Simulation summary

- TiSSe (Pmn21, no. 31): r2SCAN+rVV10 density of states within about 0.4 eV of the Fermi energy 0.248 states/eV per atom
- AgAu5Zn4 (C2/m, no. 12): DFT (PBEsol) density of states within about 0.4 eV of the Fermi energy 0.252 states/eV per atom, maximum zone-centre vibrational frequency of the computational cell 185.1 1/cm